Simulation summary

formula & space group & system & method & surface energy σ [J/m^2] \\
\hline
GdPdZn & Pnma & (210) facet & DFT-r2SCAN & 1.1 \\